Simulation summary

monoclinic cerium hafnium oxide Ce3HfO8 (C2/c)
functional: r²SCAN
cell volume per atom: 13.1 Å³ per atom

Sr3Ge7Si5O27 (P1)
functional: HSE06
calculated lowest direct bandgap: 5.06 eV
calculated band gap including spin-orbit coupling: 4.90 eV
crystal density: 4.11 g/cm3
energy relative to the most stable decomposition products: 75 meV atom⁻¹

tetragonal intermetallic TiNiPt2 (P4/mmm)
functional: r²SCAN
bulk elastic modulus: 243 GPa

cubic intermetallic NdMg2 (Fd-3m)
functional: r²SCAN
remark: 4f moments left out
magnetic moment per atom: 0.00 Bohr magnetons per atom

trigonal titanium(IV) nitride(0001) surface (P-3m1)
functional: r²SCAN
remark: on (0001), O next to Ti, H to N
energy of dissociatively adsorbed H2O with adjacent fragments, using the r²SCAN functional: -1.02 eV

orthorhombic Cd2MgSe2S(010) surface (Cmc2_1)
functional: r²SCAN+rVV10
surface energy σ: 0.53 J m-2

tetragonal zirconium nitride Zr2N (P4/mmm)
functional: r²SCAN
E_form: -1.29 eV atom⁻¹

LiTa3N4 (P-3m1)
functional: r²SCAN
crystal density: 11.99 g/cm3
energy relative to the most stable decomposition products: 260 meV atom⁻¹
cohesive energy of the solid: 6.69 eV atom⁻¹
total density of states (TDOS) at EF: 0.05 per eV per atom

monoclinic cesium aluminum sulfide CsAlS2 (C2/c)
functional: r²SCAN
cell volume per atom: 31.3 Å³ per atom

trigonal V26Nb26TaYC54 (P-3m1)
functional: PBEsol
calculated bandgap: 0.00 eV

rhombohedral Sn3Pb7Au3Pt7Zr4Sc3Th3 (R3m)
functional: r²SCAN+rVV10
crystal density: 11.62 g/cm3
energy relative to the most stable decomposition products: 36 meV atom⁻¹
cohesive energy of the solid: 5.63 eV atom⁻¹

ZnSc2Se4 (Fd-3m), (100) surface, slab: large
functional: the study of adsorption in HSE06 (starting from r²SCAN's structures)
HSE06 adsorption energy of CO: -0.51 eV

orthorhombic actinium aluminum oxide Ac3AlO6 (Cmc2_1), V_O center
functional: the study of a defect (r²SCAN, against HSE06's band edges)
O vacancy formation energy under O-poor conditions with the Fermi level at mid-gap: -1.34 eV

triclinic tungsten molybdenum gallium silicide WMo2GaSi5 (P1)
functional: r²SCAN
modulus of rigidity: 164 GPa
elastic modulus (E): 392 GPa

Zn2PI (I-42d), (102) surface
functional: r²SCAN
surface energy σ: 0.48 J m-2

NiAu3Al8 (Pm-3m), (111) surface, slab: large
functional: r²SCAN
r²SCAN adsorption energy of H: -0.48 eV
ΔE_ads(CO) at the r²SCAN level: -1.38 eV
r²SCAN adsorption energy difference ΔE_H − ΔE_CO: 0.91 eV

orthorhombic thorium cobalt silicide Th2CoSi3 (Fmmm)
functional: r²SCAN
crystal density: 8.48 g/cm3
energy relative to the most stable decomposition products: -41 meV atom⁻¹
cohesive energy of the solid: 5.89 eV atom⁻¹
total density of states (TDOS) at EF: 0.34 per eV per atom

trigonal ordered Rb0.5Na0.5CaI3 (P-31m)
functional: r²SCAN+rVV10
magnetic moment per atom: 0.00 Bohr magnetons per atom

BiCuS (Pnma)
functional: r²SCAN
cell volume per atom: 23.9 Å³ per atom

hexagonal MgPtO4H2 (P6_3/m)
functional: r²SCAN
remark: with most of the surface rearranged
mean specific surface energy of the Wulff polyhedron: 0.53 J m-2
surface area fraction of the dominant form on the equilibrium crystal shape: 80 %
ECS flatness: 1
equilibrium crystal shape (ECS) elongation: 2.95
sphericity of the Wulff shape: 0.80
formation energy of a 5 nm nanoparticle: -1.312 eV atom⁻¹

trigonal manganese rhodium antimonide Mn2Rh2Sb (P-3m1)
functional: r²SCAN
bulk elastic modulus: 133 GPa

ZrCd (Cmcm)
functional: PBEsol
magnetic moment per atom: 0.00 Bohr magnetons per atom

PdZr2AsTe2 (R-3m)
functional: r²SCAN
magnetic moment per atom: 0.00 Bohr magnetons per atom

triclinic W7PaInCa23O48 (P-1)
functional: r²SCANh
cell volume per atom: 12.9 Å³ per atom

monoclinic Ag7HgAsO8STe2 (P2_1)
functional: r²SCAN
bulk elastic modulus: 47 GPa

monoclinic titanium tin oxide Ti7SnO16 (P2_1/m)
functional: r²SCAN
E_form: -3.12 eV atom⁻¹

rhombohedral intermetallic Ba4RuZn (R-3m)
functional: r²SCAN
site magnetic moment (max.): 0.20 μB
net magnetization: 0.00 T
unsigned degree of spin polarisation at EF: 0.00 %
energy of the lowest non-ferromagnetic order relative to the ferromagnetic state: -14 meV per magnetic atom

Sr6MgFe2WO14 (C2)
functional: r²SCAN+U
relative mass loss Δm/m0 for the first O2 release step: 1.5 %

monoclinic zinc titanium oxide Zn6Ti13O32 (P2/m)
functional: NEVPT2
Ni²⁺ ³A_2 → ³T_2 transition energy: 0.80 eV
d–d excitation energy to the ³T_1(F) state of nickel(II): 1.37 eV
energy of the ³T_1(³P) absorption band of Ni²⁺: 3.06 eV

LiNi8Ga3O16 (Pm)
functional: r²SCAN
modulus of rigidity: 69 GPa
elastic modulus (E): 186 GPa

orthorhombic intermetallic Hf2ZnGa3 (Cmmm)
functional: r²SCAN
bulk elastic modulus: 116 GPa

trigonal zinc tantalate (P-31m), V_O (q = 0) center
functional: r²SCAN
vacancy-induced change in total magnetic moment: 0.00 μB